Computed values

harmonic transition-state theory on optB88-vdW//rev-vdW-DF2 gives the reaction Al(iPr-amd)Cl2* → AlCl2* + iPr-amd* on Al/Cu-terminated θ-CuAl2(101) (iPr-amd: N,N'-diisopropylacetamidinate) (remark: the same calculation in rev-vdW-DF2 missed its lab check on barriers) a log10 of the forward rate constant in s⁻¹ (200 °C) of 1.7, a log10 of the forward rate constant in s⁻¹ (300 °C) of 3.6, a log10 of the forward rate constant in s⁻¹ (400 °C) of 5.0, a log10 of the backward rate constant in s⁻¹ (300 °C, per site at unit coverages) of 4.1 and a log10 of the reaction probability per collision from the gas (300 °C) of -5.6.
harmonic transition-state theory on r2SCAN+rVV10//rev-vdW-DF2 predicts that the dissociation of adsorbed HCOOH into adsorbed HCOO and H on Rh(211) with 1.7 preadsorbed Cp ligands per nm² (simulation cell of 1.78 nm² in the surface plane) (remark: the same calculation in rev-vdW-DF2 missed its lab check on clean surfaces' barriers; the search may have missed a lower arrangement of the layer; the slab's lower magnetic state isn't used) has a log10 of the forward rate constant in s⁻¹ (200 °C) of 11.7, a log10 of the forward rate constant in s⁻¹ (300 °C) of 11.9, a log10 of the forward rate constant in s⁻¹ (400 °C) of 12.1 and a log10 of the backward rate constant in s⁻¹ (300 °C, per site at unit coverages) of 1.8.